HfCu2Au (space group Pmmn, No. 59) by r²SCAN -> Hf 5d PDOS at EF (states/eV/Hf atom) 1.08, Cu 3d PDOS at EF (states/eV/Cu atom) 0.12, Au 5d PDOS at EF (states/eV/Au atom) 0.078
FePt6Zn (space group P4/mmm, No. 123) by r²SCAN -> Fe 3d PDOS at EF (states/eV/Fe atom) 0.45, Pt 5d PDOS at EF (states/eV/Pt atom) 0.79, Zn 3d PDOS at EF (states/eV/Zn atom) 0.012